First-principles data

a Ge dangling bond (backed by two Si and one Ge) with added OH near the interface of SiO2 on relaxed Si0.25Ge0.75(001), 0.9 Å into the Si0.25Ge0.75 from interface 1
functional: HISS
remark: one site in one model; one charge is only metastable; a lower structure may be missing; the passivant also bonds to other atoms; its rebonding leaves an atom further out short of a bond; the same calculation in HSE06 missed its lab check
transition level above valence band of Si0.25Ge0.75 (+2/+1): -0.28 eV
transition level above valence band of Si0.25Ge0.75 (+2/0): -0.41 eV
transition level above valence band of Si0.25Ge0.75 (+1/0): -0.53 eV